Calculated properties

According to LAK with a full core hole on r²SCAN geometries, an O atom (neighbours Ga at 1.82 Å (which has 4 O), Zn at 1.99 Å (5 O), In at 2.05 Å (6 O)) in amorphous InGaZnO4 of low density (5.24 g/cm³) (defect-free, quenched sample 5, 1 eV broadening, energy scale calibrated to ZnO's measured peak) (remark: not checked against measurements; a learned potential made the glass) has an O K-edge absorption intensity at the top of peak 1 of 5 (as a cross section) of 1.06 Mb, a peak absorption cross section at the oxygen K edge (2nd peak out of 5) of 0.65 Mb, a photoabsorption cross-section σ at the 3rd of 5 O K-edge peaks of 0.68 Mb, a maximum cross-section of the 4th of 5 peaks in the O K-edge absorption spectrum of 0.52 Mb and a maximum cross-section of the 5th of 5 peaks in the O K-edge absorption spectrum of 0.48 Mb.